First-principles data

- ZB GaAs, Ga monovacancy, charge -2, spin 1/2, about C3v symmetry, nucleus: As with 4 Ga at 2.45 to 2.48 Å, 4.03 Å from the atom with the most spin, mean of 3 alike: PBEsol on HSE06 geometries (remark: sensitive to the k-mesh; the isotropic part lacks core polarization; in a test radical the isotropic part was over 25% off the all-electron value) isotropic ⁷⁵As hyperfine coupling a 22.2 MHz, axial ⁷⁵As hyperfine coupling b (A∥ = a + 2b) 15.5 MHz
- low quartz (SiO2), complex of an As atom occupying a Si lattice site and a F atom occupying an O lattice site, charge +1, spin 1/2, about C1 symmetry, nucleus: As with 3 O at 1.69 to 1.72 Å, part of the defect and with the most spin: HSE06 hybrid DFT (remark: this charge is never the stable one; the isotropic part lacks core polarization; in a test radical the isotropic part was over 25% off the all-electron value) isotropic ⁷⁵As hyperfine coupling a 3408 MHz, axial ⁷⁵As hyperfine coupling b (A∥ = a + 2b) 136 MHz